DFT results

With PBEsol, we obtain for CuZnInSe3 (Cm) an average volume per atom of 23.6 A^3/atom. Calculations on Ni3Sb2 (Ibam) with HSE06 yield a N(E) within ~0.2 eV of E_F of 0.352 states/eV per atom. With HSE06, we obtain for CrVF6 (R-3) a heat of formation of -3.22 eV/atom. With PET-MAD-S 1.6 (machine-learned potential), we obtain for PbTaNbV2O11 (R3m) (+1% equibiaxial strain in (0001)) a total energy per atom referenced to zero strain of 1.660 meV atom⁻¹ and an average in-plane normal stress (+ tensile, − compressive) of 1.788 GPa. With PET-OMat-S (machine-learned potential), we obtain for TaNb2Ni2Al7 (Cm) (+3% [010] uniaxial strain) an average volume per atom of 15.5 A^3/atom. Calculations on ZnSiCl6 (R-3) (using the CdSiCl6 cell parameters) with HSE06 yield a calculated minimum direct band gap of 3.364 eV. With PET-OMat-S (machine-learned potential), we obtain for WTiIr2O8 (Cmm2) (+0.5% equibiaxial strain in (100)) an average volume per atom of 11.3 A^3/atom. With HSE06, we obtain for La8Pt2Se2TeS3 (C2/m) a N(E) within ~0.4 eV of E_F of 0.511 states/eV per atom. With r²SCAN+D3(BJ), we obtain for WV2Se4Te2 (P3m1) (no spin) a N(E) within ~0.2 eV of E_F of 0.944 states/eV per atom. With r²SCAN, we obtain for NpNi2Si2 (I4/mmm) (remark: not the ground state) a N(E) within ~0.2 eV of E_F of 0.973 states/eV per atom, a spin polarisation of the electronic states near the Fermi level of 1.55 % and a maximum site-projected spin moment of 3.336 Bohr magnetons. Calculations on C8H7ClO2Ru (P-1) (at 2 GPa) with r²SCAN+D3(BJ) (remark: doubtful) yield an electron effective mass m* of 3.39 m_0. Calculations on Rb2Ag2ZrSe4 (C222) with r²SCAN yield an average volume per atom of 30.4 A^3/atom. Calculations on HfSbO4 (C2/m) with r²SCAN+D3(BJ) yield an average volume per atom of 13.9 A^3/atom. With EAM (force field), we obtain for FePd4Ni4 (I4/mmm) ((110) plane strained biaxially by +3%, remaining dimensions unchanged) a total energy per atom referenced to zero strain of 22.68 meV atom⁻¹ and an average in-plane normal stress (+ tensile, − compressive) of 8.877 GPa. Calculations on ZrSn2PtS8 (P3m1) (+1% [1-100] uniaxial strain) with r²SCAN+rVV10 yield a mean strain normal to the load axis of -0.285 %. Calculations on MgInSnP (P4mm) with HSE06 yield a N(E) within ~0.2 eV of E_F of 0.221 states/eV per atom and an avg. Fermi velocity v_F of 8.042 10⁵ m/s. With r²SCAN, we obtain for Fe7Pb7F34 (C2/m) (remark: not the ground state) a net magnetic moment μ of 0.71 Bohr magnetons per atom. With LDA, we obtain for Hg2Cd2S3Te (P4mm) a N(E) within ~0.2 eV of E_F of 0.174 states/eV per atom. Calculations on Cd5CrNi2O8 (P4/mmm) with PBEsol (remark: without LO-TO splitting) yield a highest Γ-point phonon frequency of 514 cm^-1. Calculations on MgHg3SSe3 (P3m1) with PET-OMat-S (machine-learned potential) (remark: without LO-TO splitting) yield a highest Γ-point phonon frequency of 275 cm^-1. With HSE06+D3(BJ), we obtain for Zr2TiSe3Te3 (P3m1) (under 4.5 GPa pressure) a calculated bandgap energy of 0.00 eV. With SevenNet-l3i5 (machine-learned potential), we obtain for MgCdZn4Te6 (P3m1) an average volume per atom of 31.5 A^3/atom. Calculations on GaAlNBi (Pmn21) with r²SCAN+rVV10 yield a cell parameter a of 3.196 Å, a b of 9.443 Å, a cell parameter along the c axis of 5.261 Å, a ρ of 6.687 g/cm^3 and a ⟨d_NN⟩ of 2.129 Å. With HSE06, we obtain for Sc4AsS4 (C2/m) (+4.5% uniaxial strain along [100], other dimensions held) a calculated bandgap energy of 0.00 eV. With HSE06, we obtain for phenacite-type germanium nitride an average volume per atom of 12.3 A^3/atom. With r²SCAN, we obtain for RhAu8 (I4/mmm) (-3% [001] uniaxial strain) a mean strain normal to the load axis of 1.467 %. With HSE06, we obtain for silicon disulfide (P21/c) (using the GeS2 cell parameters) a calculated bandgap energy of 3.92 eV. Calculations on BaCa3Ni6Cu2 (R3m) with r²SCAN+rVV10 yield an average volume per atom of 15.9 A^3/atom. With MACE-MPA-0 (machine-learned potential), we obtain for lead sesquioxide (P21/c) a heat of formation of -1.13 eV/atom. In experiments on Pb2O3 (P21/c), the formation enthalpy is -491.7 kJ/mol (298 K). Calculations on MnNi2As (P4/mmm) with LDA yield a N(E) within ~0.4 eV of E_F of 0.695 states/eV per atom and a maximum site-projected spin moment of 2.628 Bohr magnetons. Calculations on MgZnBiSbN4 (Pc) (+1% equibiaxial strain in (001)) with r²SCAN yield an average volume per atom of 14.9 A^3/atom. With HSE06+D3, we obtain for ZrTiSnS6 (R3) an average volume per atom of 22.2 A^3/atom.